First-principles data

SrReF6 (R-3) | optB88-vdW | net magnetization 0.38 μB per atom
NbCu (P4/mmm), cell parameters taken from NbPt | r2SCAN | DOS near E_F (about ±0.2 eV) 0.914 states/eV per atom | average electron speed at the Fermi level 4.989 10⁵ m/s | orientationally averaged unscreened plasma frequency 7.025 eV | intraband plasma frequency ω_p (E ∥ ab) 7.787 eV | Drude plasma frequency for light polarized along c 5.175 eV | direction-averaged ρλ 6.235 10⁻¹⁶ Ω m²
α-O (C2/m), at 3 GPa | sX-LDA | net magnetization 1.00 μB per atom
CaHfPt2 (P4/mmm), cell parameters taken from CaHfNi2 | r2SCAN | average nearest-neighbor distance 2.797 Å | ⟨d⟩ from the Pt site to its 5 NNs 2.784 Å
palladinite (palladium(II) oxide) | TASK | calculated band gap 0.00 eV; vs measured: optical gap = 0.6 eV (298 K, diffuse reflectance)
CsCuAlF6 (C2), cell parameters taken from CsAgAlF6 | r2SCAN (remark: doubtful: two programs disagree under PBEsol) | ⟨d⟩ from the Cu site to its 4 NNs 1.970 Å
SnGe2C (R3m), at a pressure of 6 GPa | vdW-DF-cx | volume per atom 18.6 A^3/atom
CuSi2 (Fm-3m) | SCAN | DOS near E_F (about ±0.2 eV) 0.336 states/eV per atom | average electron speed at the Fermi level 11.53 10⁵ m/s
TiVNb2N2 (Imm2) | PBEsol (remark: without LO-TO splitting) | highest Γ-point phonon frequency 702 1/cm
hcp cadmium, -2.25% uniaxial strain parallel to [11-20] | MACE-MPA-0 (machine-learned potential) | total energy per atom referenced to zero strain 1.758 meV atom⁻¹ | stress along the uniaxial loading direction (positive for tension) -1.149 GPa
LaY3Pd4O10 (Pm), biaxial ε_∥ = +1.2%, (001) plane | LDA | calculated minimum vertical band gap 1.158 eV
Al4As3Sb (Pmm2) | r2SCAN | wavenumber of the lowest-lying optical phonon at the Brillouin zone centre (negative if imaginary) 73.42 1/cm | Tr(κ_L)/3 at 300 K 51.27 W m-1 K-1 | orientation-averaged phonon thermal conductivity at 300 K for isotopically pure material 52.14 W m-1 K-1
In3Ga4P6As (R3m), biaxial ε_∥ = +3%, (0001) plane | MACE-MPA-0+D3(BJ) (machine-learned potential) | total energy per atom referenced to zero strain 18.05 meV atom⁻¹ | mean biaxial stress (tension positive) 4.017 GPa
bromosilane (SiH3Br) (Cmc21), at a pressure of 1 GPa | LDA | wavenumber of the lowest-lying optical phonon at the Brillouin zone centre (negative if imaginary) 53.29 1/cm
Mn4GaAl (Cmmm) | PBEsol (remark: without LO-TO splitting) | highest Γ-point phonon frequency 371 1/cm
CdPbSnSe2Te (Imm2) | PBEsol (remark: doubtful: it relaxed to a cell whose proportions differ from the given one's by over 8%) | calculated band gap 0.00 eV
Sr4SiGeO8 (F222), under +0.75% shear between [100] and [001] | PBEsol (remark: without LO-TO splitting) | highest Γ-point phonon frequency 862 1/cm
Ta2VCo (Immm) | PBEsol | net magnetization 0.08 μB per atom
Ti2W (I4/mmm), biaxial ε_∥ = -3%, (001) plane | SevenNet-0 (machine-learned potential) | wavenumber of the lowest-lying optical phonon at the Brillouin zone centre (negative if imaginary) 108.0 1/cm
ZrTi2S2Se4 (P3m1) | rVV10 | wavenumber of the lowest-lying optical phonon at the Brillouin zone centre (negative if imaginary) 24.29 1/cm
Ba2GeO4 (Pnma) | PBEsol | highest zone-center phonon frequency of the computed cell 746.9 1/cm
CuZnHgBS4 (I-4) | r2SCAN | calculated minimum vertical band gap 0.966 eV
SrSn2S3 (I4/mmm) | r2SCAN | optical reflectance for 589 nm light 44.35 % | index of refraction at 589 nm 4.009 | absorption index k at 589 nm 1.930 | index of refraction at 193 nm 1.616 | absorption index k at 193 nm 1.519
Ag2Pd3Zn (P4/mmm) | r2SCAN | DOS near E_F (about ±0.2 eV) 0.288 states/eV per atom
Sc4SnO8 (C2/m) | rigid-ion Morse (force field) (remark: doubtful: it relaxed to a cell whose proportions differ from the given one's by over 8%) | wavenumber of the lowest-lying optical phonon at the Brillouin zone centre (negative if imaginary) 110.0 1/cm
Mo3GeSi2 (P4/mmm) | PBEsol | DOS near E_F (about ±0.2 eV) 1.052 states/eV per atom | orientationally averaged unscreened plasma frequency 6.875 eV | intraband plasma frequency ω_p (E ∥ ab) 7.110 eV | Drude plasma frequency for light polarized along c 6.378 eV | direction-averaged ρλ 5.399 10⁻¹⁶ Ω m² | ρλ figure of merit for basal-plane transport 4.975 10⁻¹⁶ Ω m²
Li2PtGa (F-43m) | optB88-vdW | calculated band gap 0.00 eV
Rb2CsIrCl6 (I4/m) | LDA | formation energy per atom -1.80 eV/atom
CaGaAlSe2S2 (P21), +0.8% biaxial strain in the (010) plane | r2SCAN (remark: doubtful: two programs disagree under PBEsol) | shortest Ga–neighbor distance in the first coordination shell 2.274 Å
NaLuTe2 (R-3m), on the lattice of NaLaTe2 | HSE06 | calculated band gap 2.29 eV
NiCuAs2 (P-3m1) | PBEsol (remark: without LO-TO splitting) | highest Γ-point phonon frequency 275 1/cm
Pd2AgSn2 (P-3m1) | PET-OMat-S (machine-learned potential) | formation energy per atom -0.38 eV/atom